Calculated properties

amorphous Ga-Zn oxide (Ga:Zn = 5:1), O atom (bonded to 3 Ga at 1.80 to 1.95 Å), defect-free, quenched sample 7 by HSE06 on r2SCAN geometries (remark: such values missed their lab check; a learned potential made the glass) → ¹⁷O quadrupole coupling constant (C_Q) 5.47 MHz
MoO2(acac)2 on Mo(321) with 16.2 B/nm² preadsorbed, 1.67 nm² cell, acac: acetylacetonate by rev-vdW-DF2 → d_min(Mo_ads-Mo_surf) 2.79 Å, shortest O-Mo distance (adsorbate O, surface Mo) 2.08 Å, d_max(C-C) within the adsorbate 1.50 Å, maximum Mo–O bond distance in the adsorbate 2.11 Å, maximum C–O bond distance in the adsorbate 1.31 Å
zirconium silicide ZrSi2 (space group Cmcm, no. 63), vacancy-assisted indium migration, on Si's site, paired with a vacancy of Si, axes c < a < b, rich limits set by the pure elements or spontaneous vacancies, ignoring other compounds by PBEsol on r2SCAN geometries (remark: the same calculation in r2SCAN missed its lab check; diffusion in real samples may be far faster) → activation energy for diffusion including vacancy formation in the zirconium-rich limit 1.12 eV, activation energy for diffusion including vacancy formation in the silicon-rich limit 2.26 eV
diamond-cubic Ge, carbon–sulfur complex (CGe–SGe), net spin 1 μB at charge +1 and 0 μB at charge 0 by HSE06 → offset ΔQ of the potential energy curve minima for charge states +1 and 0 1.40 amu^½ Å, maximum atomic displacement between charge states +1 and 0 0.06 Å
amorphous SiO2 surface model (OH coverage = 4.1 nm⁻²), band of the bend of OH bonded to Si (mixed with the rock of CH3 bonded to C; rock of CH2 bonded to C and N; the higher in wavenumber of 2 such; 2 modes per cell) at the reacting site after the step O-H* + SiMe3(NEt2) → O-SiMe2(NEt2)* + CH4, 1.5 nm² cell by PBEsol (remark: not checked against measurements; one small patch, and a learned potential made the glass; the product may have lower forms) → absolute IR intensity A per cell (E-field perpendicular to the surface) 28 km/mol
initially bare β-Si3N4(10-10), then modified (added HF: 0.8 per nm²), recoil ejection of NH from the surface, kick along the outward normal to the group NH as a whole, which has 2 N-Si bonds to the surface and whose N lies 2.06 Å below the highest atom, 1.32 nm² cell at 0 K by HSE06 on r2SCAN geometries (remark: not checked against measurements) → frozen-fragment dissociation energy for loss of neutral NH 7.01 eV
Al_3 cluster on a 1T-HfS2 monolayer, lowest flat-lying form by r2SCAN+rVV10 (remark: the flat form isn't level) → closest Al···Al contact within the cluster 2.68 Å, nearest-neighbour distance to surface S 2.40 Å, cluster charge by Bader (QTAIM) partitioning 2.73 e, Σm_Hirshfeld over the cluster atoms (spin only) 0.0 μ_B, cluster/support interaction energy with the isolated cluster kept at its adsorbed geometry (positive for attraction) 3.41 eV
gaseous MoBrCl3 by ωB97X-D3(BJ) → μ 0.08 D
a-In–Ga–Zn–O with cation ratio In:Ga:Zn = 2:1:3, O atom (bonded to 1 In and 3 Zn; 2.38 Å from the defect) at an O vacancy (charge +2; the missing O was bonded to 1 Ga and 2 Zn; nearest metals Zn at 2.0 Å, Ga at 2.4 Å, Zn at 2.7 Å, Zn at 2.8 Å and Ga at 3.3 Å) by HSE06 on r2SCAN geometries (remark: such values missed their lab check; a learned potential made the glass; includes a lasting rearrangement of the glass) → ¹⁷O quadrupole coupling constant (C_Q) 2.02 MHz
MoF6* dissociation to MoF5* and F* on Mo/Si-terminated t-MoSi2(110) by harmonic transition-state theory on optB88-vdW//rev-vdW-DF2 (remark: the same calculation in rev-vdW-DF2 missed its lab check on barriers; DFT didn't follow the whole path) → lg(k_fwd/s⁻¹) at 200 °C 10.5, lg(k_fwd/s⁻¹) at 300 °C 10.9, lg(k_fwd/s⁻¹) at 400 °C 11.2, log10 of the reverse rate coefficient in s⁻¹ per surface site at 300 °C, for unit coverages of the reacting species -2.9, log10 of the reactive uptake coefficient per gas-surface collision at T = 300 °C 0.0
polar o-HfO2 co-doped on the cation sublattice with Si (6.25%) and Ti (6.25%), stress-free, one quasi-random Hf28Si2Ti2O64 cell by LDA (remark: the polar phase is strongly distorted) → mean static k value at fixed strain 27.4, static dielectric constant for E ∥ a (long axis), clamped cell 19.8, low-frequency dielectric constant along [010], clamped cell 31.0, static dielectric tensor component ε33 at fixed strain, with 3 along the polar axis c 31.3
amorphous In-Zn oxide (In:Zn = 1:3), O atom (bonded to 1 In and 3 Zn; 3.84 Å from the defect) at an O vacancy with one H 3.4 Å away (charge -1; as H on metal; the missing O was bonded to 4 Zn; the metals nearest to the vacant site are In at 1.8 Å, Zn at 1.9 Å, Zn at 1.9 Å, Zn at 2.7 Å and Zn at 3.1 Å) by HSE06 on r2SCAN geometries (remark: such values missed their lab check; a learned potential made the glass; it may ionize in a larger cell; metals trap two of the electrons, and in HSE06 such forms are almost never as stable as charge +1) → ¹⁷O quadrupole coupling constant (C_Q) 3.12 MHz